Task: estimate the DFT-HSE06 result for MgHg2ZnS4 (#160).
Answer: theoretical band gap 1.55 eV

Q: What does HSE03 give for substitutional K on the Ba site in Ba4Zn4N (#139) (1 in 16)?
A: The density of electronic states g(E) within roughly 0.4 eV on either side of the Fermi level is 0.653 states/eV per atom.

Task: estimate the optB88-vdW result for the (110) surface of Ir4Rh (I4/m) (4.3 Å film).
Answer: work function 5.29 eV

Q: What does DFT (LDA) give for GeSi3C (R-3m)?
A: The density of electronic states g(E) within roughly 0.4 eV on either side of the Fermi level is 0.081 states/eV per atom.

Q: What does PET-OMAD-S+D3(BJ) (machine-learned potential) give for Ta2Te8ICl (#1)?
A: The average volume per atom is 26.9 Å^3/atom.

Q: What does DFT-r2SCAN give for BaNi3 (#194)?
A: The a-axis lattice constant is 4.084 Å and the lattice parameter c is 10.63 Å.

Q: What does DFT (LDA) give for Cu2Sb3 (#167) (remark: doubtful: it includes the strain energy of another functional's geometry)?
A: The formation energy per atom is 0.16 eV atom⁻¹.

Task: estimate the DFT-r2SCAN result for Co4PdAl5 (101) (#123) (11.0 Å film).
Answer: work function 4.17 eV

Task: estimate the rev-vdW-DF2 result for substitutional Ta on the Ti site in TiMo2Al8 (#8) (1 in 5) (remark: doubtful: it includes the strain energy of another functional's geometry).
Answer: energy of substitution 0.30 eV

Task: estimate the DFT-HSE06 result for AgCuGa2Te3Se (P1).
Answer: Debye temperature derived from elastic moduli 217.9 K

Q: What does DFT-PBEsol give for LiMgLa2Au4Zn4 (#12)?
A: The theoretical band gap is 0.00 eV.

Task: estimate the DFT-r2SCAN result for the (100) surface of FeCoPt2 (I4/mmm) (7.5 Å film).
Answer: magnetization M 1.54 μB/atom

Q: What does DFT-PBEsol give for Al5NP3As (100) (#44) (5.6 Å film)?
A: The surface energy is 1.02 J/m2.

Q: What does DFT-r2SCAN give for Zr4ZnN3 (P63/mmc)?
A: The density of electronic states g(E) within roughly 0.4 eV on either side of the Fermi level is 0.380 states/eV per atom.

Q: What does DFT-PBEsol give for a neutral Se self-interstitial in Hg6SSe5 (#8) (24-atom cell)?
A: The greatest distance moved by any host atom is 1.258 Å.

Q: What does r²SCAN+SOC give for ScPdP (10-10) (#189) (11.3 Å film)?
A: The density of electronic states g(E) within roughly 0.2 eV on either side of the Fermi level is 0.646 states/eV per atom.